Compound; Symmetry; System; Method; Remark; Defect formation energy [eV]
WMnAl₂O₈; Cmmm; neutral V_O center (next to 1 Al, 1 Mn and 1 W), relative to the pure elements, supercell of 48 atoms; rMS-RPBEl; doubtful: it includes the strain energy of another functional's geometry; 2.73